IrO2 (P42/mnm), Sn on O's site, rich limits set by the pure elements or spontaneous vacancies, ignoring other compounds; RPBE on r²SCAN geometries (remark: not checked against measurements); defect formation energy of dissolved Sn, Ir-rich chemical potentials, bulk Sn reference 4.82 eV; defect formation energy of dissolved Sn, O-rich chemical potentials, bulk Sn reference 5.73 eV
niobium nitride (NbN) (P6̄m2), V_Nb–O complex, vacancy creation plus O insertion beside 2 Nb and 4 N, H₂O dissociating to supply O and give off H₂, removed Nb at the pure element's chemical potential; PBEsol on rescaled r²SCAN geometries (remark: not checked against measurements); heat of solution without zero-point correction 5.65 eV; heat of solution with the ZPE correction calculated in r2SCAN 5.45 eV
pentatitanium trisilicide (Ti₅Si₃) (P6₃/mcm), beryllium incorporated on the titanium sublattice, lowest of the nonequivalent sites, elemental-reference or zero-vacancy-energy bounds for the rich limits, equilibrium with other compounds disregarded; r2SCAN meta-GGA (remark: not checked against measurements); defect formation energy of dissolved Be, Ti-rich chemical potentials, bulk Be reference 1.87 eV; defect formation energy of dissolved Be, Si-rich chemical potentials, bulk Be reference 0.56 eV
WN (Pm-3m), Sb on N's site; optB86b-vdW on r²SCAN geometries (remark: not checked against measurements); E_sol(Sb) vs. bulk Sb and N₂ 7.47 eV
dimolybdenum carbide (Mo₂C) (Pbcn), V_Mo–Cl complex, V_Mo-trapped Cl, 3 Mo/4 C coordination, host C relaxed away from lattice sites, V_Mo formation counted, Cl delivered by HCl with H₂ evolved, pure Mo reference; r²SCAN+rVV10 on rescaled r²SCAN geometries (remark: not checked against measurements); heat of solution without zero-point correction 4.24 eV; heat of solution with the ZPE correction calculated in r2SCAN 4.25 eV
MoN (Pnma), Pt on N's site, rich limits set by the pure elements or spontaneous vacancies, ignoring other compounds; RPBE on r²SCAN geometries (remark: not checked against measurements; the perfect host can distort, which makes this less sure); defect formation energy of dissolved Pt, Mo-rich chemical potentials, bulk Pt reference 4.65 eV; defect formation energy of dissolved Pt, N-rich chemical potentials, bulk Pt reference 5.09 eV
zirconium diboride (ZrB₂) (P6/mmm), V_B–C complex, 3 B around C, vacancy creation plus C insertion, diamond and elemental B reservoirs; r2SCAN meta-GGA (remark: not checked against measurements); heat of solution without zero-point correction 1.79 eV
divanadium nitride (V₂N) (P3̄1m), antimony interstitial; PBEsol on r²SCAN geometries (remark: not checked against measurements); Sb defect formation energy (reference: elemental bulk Sb) 7.13 eV
trinickel silicide (Ni₃Si) (Pm3̄m), gallium incorporated on the silicon sublattice; RPBE on r²SCAN geometries (remark: not checked against measurements); defect formation energy of dissolved Ga, chemical potentials fixed by bulk Ga and bulk Si 0.58 eV
tantalum nitride (TaN) (P6̄2m), silver incorporated on the nitrogen sublattice; optB86b-vdW on r²SCAN geometries (remark: not checked against measurements; may not be converged with the cell's size); E_sol(Ag) vs. bulk Ag and N₂ 10.18 eV
Ta₂AlC (P6₃/mmc), gold interstitial; RPBE on r²SCAN geometries (remark: not checked against measurements); Au defect formation energy (reference: elemental bulk Au) 1.37 eV
RuSi (Pm-3m), Cu on Ru's site; RPBE on r²SCAN geometries (remark: not checked against measurements); defect formation energy of dissolved Cu, chemical potentials fixed by bulk Cu and bulk Ru 2.43 eV
Mo atom added to borophosphosilicate glass (3 B : 2 P : 14 Si), charge 0 e, most stable site in each amorphous cell, cell-averaged; HSE06 on r²SCAN geometries (remark: not checked against measurements; the glass is a bond-switching model); formation energy with μ_Mo set to the energy of an isolated Mo atom -2.00 eV
nickel monosilicide (NiSi) (Pnma), vanadium interstitial; optB86b-vdW on r²SCAN geometries (remark: not checked against measurements; it pushes an atom of Ni off its site); V defect formation energy (reference: elemental bulk V) 1.74 eV
an extra Ge atom in amorphous W4N, relaxed from the largest voids, mean over sites; RPBE on r²SCAN geometries (remark: not checked against measurements; a learned potential made the glass); solution energy with respect to elemental bulk Ge 0.67 eV
zirconium disilicide (ZrSi₂) (Cmcm), V_Si–S complex, lowest-energy Si site, S coordinated by 8 Si and 4 Zr, vacancy formation energy included, S from H₂S with H₂ released, Si referenced to the pure element; RPBE on rescaled r²SCAN geometries (remark: not checked against measurements); heat of solution without zero-point correction 0.93 eV; heat of solution with the ZPE correction calculated in r2SCAN 0.83 eV